Relaxed structures from a DFT study of an interstitial O at the 180° domain wall on (100) in polar orthorhombic (Pca21) HfO2

They can include metastable forms and reference structures, such as a clean host or a free molecule. Learned potentials proposed many of the starting structures, and made any amorphous part.

The defect with the wall at one place (Hf64O129, charge -2), relaxed in r2SCAN+rVV10:
193
Lattice="5.0433 5.0175 0 -5.0433 5.0175 0 -0.0796 -0.0986 41.7542" pbc="T T T"
Hf 0.081 4.921 0.159
Hf 0.08 9.939 0.159
O -2.811 5.769 0.609
O 2.232 5.769 0.609
O -1.262 3.394 1.255
O -1.262 8.412 1.255
O 1.257 3.588 1.36
O 1.257 8.605 1.36
O -0.493 0.778 1.938
O -0.493 5.795 1.938
Hf -2.428 4.877 2.433
Hf 2.615 4.877 2.433
Hf 0.046 2.555 2.773
Hf 0.046 7.573 2.773
O -3.105 6.614 3.234
O 1.938 6.614 3.234
O -1.192 3.933 3.846
O 3.851 3.933 3.846
O -3.72 3.913 3.97
O 1.323 3.913 3.97
O -0.616 1.574 4.515
O -0.616 6.592 4.516
Hf -2.463 2.551 5.043
Hf -2.463 7.569 5.043
Hf 0.061 4.878 5.391
Hf 0.061 9.895 5.391
O -3.139 5.853 5.869
O 1.904 5.853 5.869
O -1.202 3.502 6.435
O -1.202 8.519 6.435
O 1.319 3.512 6.583
O 1.319 8.529 6.583
O -0.623 0.839 7.123
O -0.623 5.856 7.123
Hf -2.465 4.876 7.666
Hf 2.578 4.876 7.666
Hf 0.056 2.546 8.01
Hf 0.056 7.564 8.01
O -3.145 6.591 8.485
O 1.898 6.591 8.485
O -1.205 3.923 9.041
O 3.839 3.923 9.042
O -3.727 3.915 9.194
O 1.316 3.915 9.194
O -0.627 1.567 9.731
O -0.627 6.585 9.731
Hf -2.469 2.551 10.288
Hf -2.469 7.569 10.289
Hf 0.056 4.882 10.632
Hf 0.056 9.899 10.633
O -3.146 5.853 11.097
O 1.897 5.852 11.095
O -1.205 3.504 11.651
O -1.205 8.521 11.653
O 1.316 3.511 11.804
O 1.315 8.529 11.805
O -0.627 0.844 12.341
O -0.626 5.861 12.343
Hf -2.469 4.873 12.913
Hf 2.574 4.873 12.91
Hf 0.056 2.548 13.254
Hf 0.059 7.56 13.258
O -3.144 6.591 13.711
O 1.903 6.595 13.702
O -1.203 3.924 14.263
O 3.839 3.923 14.266
O -3.724 3.915 14.415
O 1.313 3.919 14.412
O -0.621 1.565 14.955
O -0.619 6.585 14.964
Hf -2.463 2.546 15.532
Hf 2.572 2.559 15.532
Hf 0.065 4.886 15.892
Hf 0.059 9.902 15.875
O 1.911 5.836 16.309
O -3.131 5.857 16.335
O -1.195 3.501 16.868
O -1.21 8.527 16.884
O 1.32 3.487 17.015
O 1.325 8.534 17.009
O -0.581 0.804 17.583
O -0.606 5.865 17.61
Hf -2.464 4.857 18.148
Hf 2.567 4.856 18.178
Hf 0.08 2.512 18.51
Hf 0.078 7.612 18.483
O 1.995 6.669 18.842
O -3.071 6.589 19.003
O -1.213 3.838 19.444
O 3.773 3.869 19.549
O 1.27 3.942 19.569
O -3.766 4.034 19.633
O -0.609 1.529 20.196
O -0.222 6.762 20.258
Hf -2.516 2.572 20.693
Hf -2.428 7.336 20.865
Hf 0.088 4.891 21.038
Hf -0.105 9.844 21.202
O -1.884 5.432 21.288
O 2.071 5.788 21.427
O -1.195 3.302 22.186
O 1.321 3.505 22.157
O -3.793 6.168 22.166
O -1.258 8.404 22.204
O 1.269 8.51 22.198
O -0.012 5.596 23.013
O 4.207 5.694 23.012
Hf -2.351 4.81 23.206
Hf 2.358 4.928 23.316
Hf 0.133 2.39 23.452
Hf -0.001 7.504 23.717
O -2.098 6.616 24.141
O 2.096 6.763 24.081
O -1.322 3.728 24.831
O 1.198 3.976 24.808
O -3.852 4.091 24.752
O 3.699 3.881 24.866
O 0.494 1.603 25.378
O 0.221 6.721 25.658
Hf 2.427 2.541 25.873
Hf 2.301 7.602 25.889
Hf -0.16 4.821 26.211
Hf -0.11 9.908 26.189
O 3.018 5.865 26.706
O -2.077 5.782 26.765
O 1.131 3.475 27.355
O 1.124 8.527 27.365
O -1.39 3.509 27.497
O -1.398 8.531 27.486
O 0.504 0.826 28.046
O 0.521 5.809 28.075
Hf -2.669 4.881 28.499
Hf 2.38 4.886 28.465
Hf -0.124 2.557 28.836
Hf -0.138 7.559 28.826
O -1.986 6.588 29.397
O 3.052 6.586 29.391
O -3.922 3.908 29.951
O 1.138 3.92 29.956
O -1.395 3.919 30.105
O 3.649 3.922 30.095
O 0.545 1.573 30.658
O 0.533 6.596 30.663
Hf -2.66 2.538 31.106
Hf 2.39 2.549 31.109
Hf -0.128 4.87 31.454
Hf -0.13 9.887 31.451
O -1.974 5.858 32.019
O 3.067 5.855 32.017
O 1.13 3.507 32.562
O 1.13 8.526 32.559
O -1.394 3.499 32.71
O -1.393 8.518 32.709
O 0.543 0.831 33.27
O 0.546 5.849 33.271
Hf -2.654 4.88 33.728
Hf 2.39 4.879 33.731
Hf -0.132 2.549 34.075
Hf -0.131 7.567 34.075
O -1.975 6.586 34.63
O 3.068 6.585 34.63
O -3.915 3.913 35.17
O 1.128 3.913 35.17
O -1.394 3.924 35.317
O 3.649 3.924 35.316
O 0.541 1.573 35.886
O 0.541 6.591 35.886
Hf -2.658 2.547 36.35
Hf 2.386 2.546 36.35
Hf -0.132 4.872 36.698
Hf 4.911 4.872 36.698
O -1.98 5.852 37.238
O 3.064 5.852 37.238
O 1.124 3.512 37.783
O 1.124 8.53 37.783
O -1.404 3.491 37.906
O -1.404 8.509 37.906
O 0.51 0.81 38.521
O 0.51 5.827 38.52
Hf -2.642 4.87 38.968
Hf 2.402 4.87 38.968
Hf -0.166 2.549 39.308
Hf -0.166 7.566 39.308
O -2.1 6.646 39.816
O 2.943 6.646 39.816
O -3.854 3.839 40.393
O 1.189 3.839 40.393
O -1.335 4.029 40.498
O 3.708 4.03 40.498
O 0.22 1.658 41.144
O 0.22 6.676 41.144
Hf -2.676 2.506 41.583
Hf 2.367 2.506 41.583

The defect with the wall at one place (Hf64O129, charge -2), relaxed in r2SCAN+rVV10:
193
Lattice="5.0433 5.0175 0 -5.0433 5.0175 0 -0.0796 -0.0986 41.7542" pbc="T T T"
Hf -4.94 4.918 0.152
Hf 0.103 4.918 0.152
O -2.788 5.763 0.6
O 2.255 5.763 0.6
O -1.24 3.39 1.248
O -1.24 8.407 1.248
O 1.28 3.584 1.351
O 1.28 8.602 1.351
O -0.471 0.773 1.93
O -0.471 5.79 1.93
Hf -2.406 4.873 2.424
Hf 2.637 4.873 2.424
Hf 0.067 2.552 2.762
Hf 0.067 7.569 2.762
O -3.084 6.612 3.22
O 1.96 6.612 3.22
O -1.171 3.929 3.834
O 3.873 3.929 3.834
O -3.699 3.91 3.955
O 1.345 3.91 3.955
O -0.595 1.571 4.502
O -0.595 6.589 4.502
Hf -2.443 2.547 5.028
Hf -2.443 7.565 5.028
Hf 0.081 4.873 5.374
Hf 0.081 9.891 5.374
O -3.118 5.848 5.851
O 1.926 5.848 5.851
O -1.182 3.497 6.419
O -1.182 8.514 6.419
O 1.339 3.506 6.562
O 1.339 8.524 6.562
O -0.602 0.833 7.104
O -0.602 5.851 7.104
Hf -2.446 4.872 7.646
Hf 2.597 4.872 7.646
Hf 0.075 2.543 7.989
Hf 0.075 7.561 7.988
O -3.125 6.588 8.461
O 1.919 6.588 8.461
O -1.185 3.92 9.022
O 3.858 3.92 9.021
O -3.708 3.912 9.166
O 1.336 3.912 9.167
O -0.607 1.565 9.707
O -0.608 6.583 9.706
Hf -2.451 2.547 10.262
Hf -2.451 7.564 10.262
Hf 0.073 4.878 10.606
Hf 0.074 9.894 10.604
O -3.127 5.846 11.067
O 1.918 5.846 11.066
O -1.187 3.497 11.628
O -1.187 8.516 11.626
O 1.333 3.506 11.772
O 1.334 8.522 11.77
O -0.608 0.837 12.313
O -0.608 5.855 12.312
Hf -2.454 4.869 12.88
Hf 2.591 4.869 12.879
Hf 0.074 2.541 13.22
Hf 0.073 7.562 13.225
O -3.125 6.591 13.669
O 1.92 6.59 13.672
O -1.187 3.919 14.238
O 3.856 3.923 14.234
O -3.712 3.917 14.373
O 1.334 3.908 14.375
O -0.603 1.568 14.926
O -0.604 6.579 14.918
Hf -2.454 2.543 15.496
Hf -2.451 7.566 15.493
Hf 0.072 4.865 15.838
Hf -4.97 4.895 15.851
O -3.119 5.844 16.275
O 1.923 5.834 16.281
O -1.192 8.524 16.838
O -1.186 3.481 16.86
O 1.341 8.521 16.948
O 1.33 3.497 16.984
O -0.614 5.833 17.507
O -0.55 0.814 17.585
Hf 2.578 4.847 18.14
Hf -2.464 4.865 18.113
Hf 0.087 7.55 18.387
Hf 0.089 2.583 18.494
O 2.019 6.641 18.834
O -3.05 6.634 18.882
O 3.802 3.817 19.467
O -3.794 3.909 19.526
O -1.241 3.918 19.492
O 1.281 3.981 19.591
O -0.348 6.55 20.062
O -0.546 1.62 20.206
Hf -2.474 2.558 20.673
Hf -2.351 7.356 20.793
Hf -0.039 9.864 20.986
Hf 0.186 4.917 21.199
O -3.217 5.574 21.221
O 2.343 5.702 21.399
O 1.294 3.219 22.188
O -1.276 3.593 22.173
O -1.276 6.199 22.173
O 1.197 8.236 22.159
O -1.276 8.66 22.173
O 0.147 0.684 22.947
Hf -2.738 4.916 23.147
O 0.665 5.574 23.125
Hf 2.531 4.846 23.36
Hf -0.201 7.356 23.553
Hf -0.079 2.558 23.673
O 3.037 6.637 24.141
O -2.204 6.55 24.284
O 1.242 3.909 24.821
O -3.833 3.981 24.755
O 3.732 3.817 24.879
O -1.311 3.917 24.854
O 0.472 1.623 25.513
O 0.498 6.634 25.465
Hf -2.641 2.583 25.852
Hf 2.404 2.532 25.959
Hf -0.088 4.864 26.233
Hf -0.087 9.864 26.206
O -1.938 5.833 26.839
O 3.041 5.831 26.761
O 1.15 3.503 27.398
O 1.161 8.514 27.362
O -1.367 3.48 27.487
O -1.36 8.524 27.508
O 0.568 0.816 28.066
O 0.566 5.844 28.071
Hf -2.625 4.864 28.508
Hf 2.417 4.894 28.495
Hf -0.099 2.543 28.85
Hf -0.101 7.565 28.853
O -1.948 6.578 29.428
O 3.094 6.585 29.42
O -3.887 3.907 29.971
O 1.16 3.916 29.973
O -1.365 3.919 30.108
O 3.678 3.922 30.112
O 0.57 1.572 30.675
O 0.572 6.59 30.677
Hf -2.627 2.54 31.126
Hf 2.417 2.543 31.12
Hf -0.099 4.868 31.466
Hf -0.101 9.885 31.467
O -1.946 5.853 32.034
O 3.097 5.853 32.032
O 1.156 3.504 32.576
O 1.157 8.522 32.574
O -1.366 3.495 32.716
O -1.366 8.514 32.718
O 0.571 0.827 33.283
O 0.572 5.845 33.282
Hf -2.626 4.876 33.739
Hf 2.417 4.875 33.741
Hf -0.105 2.546 34.084
Hf -0.105 7.563 34.084
O -1.949 6.583 34.639
O 3.094 6.583 34.638
O -3.89 3.91 35.179
O 1.154 3.91 35.18
O -1.368 3.922 35.32
O 3.675 3.922 35.321
O 0.567 1.571 35.893
O 0.566 6.588 35.893
Hf -2.632 2.543 36.355
Hf 2.412 2.543 36.356
Hf -0.106 4.869 36.702
Hf -0.106 9.886 36.702
O -1.955 5.847 37.241
O 3.088 5.847 37.24
O 1.149 3.508 37.787
O 1.149 8.525 37.786
O -1.379 3.487 37.906
O -1.379 8.505 37.906
O 0.534 0.805 38.523
O 0.534 5.822 38.523
Hf -2.617 4.866 38.968
Hf 2.426 4.866 38.968
Hf -0.142 2.544 39.306
Hf -0.142 7.562 39.306
O -2.076 6.643 39.813
O 2.967 6.643 39.813
O -3.83 3.835 40.39
O 1.213 3.835 40.39
O -1.312 4.026 40.494
O 3.732 4.026 40.494
O 0.243 1.656 41.141
O 0.243 6.674 41.141
Hf -2.653 2.501 41.578
Hf 2.39 2.501 41.578
